First-principles data

copper [Fm-3m], Mg-C pair (Mg on Cu's site and interstitial C), 108-site supercell, 2.12 Å apart, sharing 4 host neighbours, C beside 5 Cu
functional: PBEsol on rescaled r2SCAN geometries
remark: not checked against measurements; may not be converged with the k-mesh
E_bind (> 0 attractive, < 0 repulsive): -0.086 eV